First-principles data

Q: What does DFT (PBE) give for neutral Vac_B in YB6 (space group Pm-3m, No. 221) (yttrium-rich, 28 atoms/cell)?
A: The formation energy is 2.34 eV.

Q: What does r2SCAN meta-GGA give for neutral Sc_Al in Sc2AlN3 (space group P-3m1, No. 164) (24-atom supercell, elemental reference states) (remark: doubtful: it includes the strain energy of another functional's geometry)?
A: The formation energy is -1.05 eV.

Task: estimate the r2SCAN meta-GGA result for neutral Vac_Ni in RuNi (space group R-3m, No. 166) (nickel-rich, 32 atoms/cell).
Answer: formation energy 1.81 eV

Q: What does BLYP give for a neutral C vacancy (next to 3 Al and 3 Zr) in Al4Zr2C5 (space group R-3m) (33-atom cell, from the pure elements) (remark: doubtful: it includes the strain energy of another functional's geometry)?
A: The formation energy is 1.15 eV.